DFT results

Compound; Case; Method; Remark; Result
asymmetric 61.9° grain boundary (1 -5 5)/(-7 -1 1) (Σ17) in L12 Al3Li; -; PBEsol + Landauer transport; the same calculation in r2SCAN missed its lab check on pure metals' clean boundaries; "resistance–area product (RA) 0.795 fΩ m²; mean reflection coefficient for electrons 43.0 %; G/A (Landauer) 0.5412 ×10¹⁵ S/m²"
Σ43 (335)[1-10] symmetric tilt grain boundary in fcc Ir; -; PBEsol + Landauer transport; the same calculation in r2SCAN missed its lab check; "resistance–area product (RA) 0.591 fΩ m²; mean reflection coefficient for electrons 53.9 %; G/A (Landauer) 0.9124 ×10¹⁵ S/m²"
Σ33 (118)[1-10] symmetric tilt grain boundary in bcc W; -; PBEsol + Landauer transport; the same calculation in r2SCAN missed its lab check; "resistance–area product (RA) 0.942 fΩ m²; mean reflection coefficient for electrons 47.5 %; G/A (Landauer) 0.5041 ×10¹⁵ S/m²"
Σ25 (534)[11-2] symmetric tilt grain boundary in CsCl-type NiAl; -; r2SCAN + Landauer transport; this method missed its lab check on pure metals' clean boundaries; "resistance–area product (RA) 0.554 fΩ m²; mean reflection coefficient for electrons 37.1 %; G/A (Landauer) 0.6708 ×10¹⁵ S/m²"
Σ3 (22-1)/(001)[1-10] asymmetric tilt grain boundary in rock-salt TiN; -; r2SCAN + Landauer transport; "this method missed its lab check on pure metals' clean boundaries; may not be converged"; "resistance–area product (RA) 1.57 fΩ m²; average probability that an electron coming from the (22-1) grain is reflected 68.0 %; average probability that an electron coming from the (001) grain is reflected 63.0 %; G/A (Landauer) 0.4166 ×10¹⁵ S/m²"
CsCl-type RhAl(110) / 8 Cl atoms nm⁻² / CsCl-type RhAl(110); bottom layer named first, in-plane close-packed directions parallel; PBEsol + Landauer transport; "the same calculation in r2SCAN missed its lab check on sharp joins of pure metals; an idealized interface"; "resistance–area product (RA) 12.5 fΩ m²; mean reflection coefficient for electrons 84.0 %; G/A (Landauer) 0.06747 ×10¹⁵ S/m²"
Σ29 (423)[11-2] symmetric tilt grain boundary in bcc Nb; -; r2SCAN + Landauer transport; "this method missed its lab check; may not be converged"; "resistance–area product (RA) 0.563 fΩ m²; mean reflection coefficient for electrons 51.3 %; G/A (Landauer) 0.9116 ×10¹⁵ S/m²"
asymmetric 45.0° grain boundary (4 -4 1)/(-1 -14 10) (Σ99) in fcc Cu; -; r2SCAN + Landauer transport; "this method missed its lab check; a form of nearly equal energy has another resistance"; "resistance–area product (RA) 0.209 fΩ m²; mean reflection coefficient for electrons 19.5 %; G/A (Landauer) 0.9355 ×10¹⁵ S/m²"
asymmetric 43.2° grain boundary (5 -8 4)/(-10 -2 1) (Σ35) in L12 Ni3Si; -; LAK + Landauer transport; "the same calculation in r2SCAN missed its lab check on pure metals' clean boundaries; may depend on the cell's size; a form of nearly equal energy has another resistance; without spin, though a magnetic state lies lower"; "resistance–area product (RA) 7.89 fΩ m²; average probability that an electron coming from the (5 -8 4) grain is reflected 73.5 %; average probability that an electron coming from the (-10 -2 1) grain is reflected 71.7 %; G/A (Landauer) 0.09205 ×10¹⁵ S/m²"
CsCl-type RuAl(110) / 3.2 Cl atoms nm⁻² / CsCl-type RuAl(110); bottom layer named first, in-plane close-packed directions parallel; r2SCAN + Landauer transport; "this method missed its lab check on sharp joins of pure metals; an idealized interface; it has moments that may be an artifact"; "resistance–area product (RA) 0.828 fΩ m²; mean reflection coefficient for electrons 52.9 %; G/A (Landauer) 0.6394 ×10¹⁵ S/m²"
the Si-terminated fluorite CoSi2(111) / 3 atomic planes of Ta-terminated rock-salt TaN(111) / Si-terminated fluorite CoSi2(111) junction; listed from the bottom up, matched at 9:13:9 surface cells, strained by up to 0.4%, each crystal's close-packed rows turned from the last one's by 14° then 14°, the two leads aligned; r2SCAN + Landauer transport; "this method missed its lab check on sharp joins of pure metals; an idealized interface"; "resistance–area product (RA) 2.77 fΩ m²; mean reflection coefficient for electrons 69.6 %; G/A (Landauer) 0.2511 ×10¹⁵ S/m²"
the bcc Mo(110) / 7 atomic planes of Ta-terminated WC-type TaN(0001) / bcc Mo(110) junction; listed from the bottom up, matched at 15:14:15 surface cells, strained by up to 0.9%, close-packed rows parallel; LAK + Landauer transport; "the same calculation in r2SCAN missed its lab check on sharp joins of pure metals; an idealized interface"; "resistance–area product (RA) 40.7 fΩ m²; mean reflection coefficient for electrons 97.8 %; G/A (Landauer) 0.02407 ×10¹⁵ S/m²"